Within GGA-PBEsol, Cs₂HfCl₄Br₂ [C2/m] ((100) in-plane biaxial strain of +3%, no out-of-plane cell relaxation) (remark: without LO-TO splitting) is found to have a highest zone-center phonon frequency of 300 cm-1. Within GGA-PBEsol, InBiOTe [Cmme] (pressure: 1.5 GPa) (remark: without LO-TO splitting) is found to have a highest zone-center phonon frequency of 382 cm-1.